Calculated properties

amorphous oxide with a metal composition of In:Ga:Zn = 5:1:6, Zn atom (bonded to 4 O; 3.73 Å from the defect) at an O vacancy holding two H (charge 0; as two H on metals; the missing O was bonded to 3 In; nearest metals In at 2.0 Å, In at 2.4 Å, In at 2.5 Å, In at 2.6 Å and In at 3.1 Å) by DFT-r2SCAN (remark: such values missed their lab check; a learned potential made the glass; includes a lasting rearrangement of the glass) -> ⁶⁷Zn NMR quadrupolar coupling parameter C_Q 16.0 MHz, asymmetry parameter of the nuclear quadrupole interaction 0.73
amorphous phase of InGaZnO4 (3 K/ps quench), Zn atom (bonded to 4 O at 1.91 to 2.02 Å), quenched sample no. 4, free of defects by DFT-r2SCAN (remark: such values missed their lab check; a learned potential made the glass) -> ⁶⁷Zn NMR quadrupolar coupling parameter C_Q -17.8 MHz, asymmetry parameter of the nuclear quadrupole interaction 0.64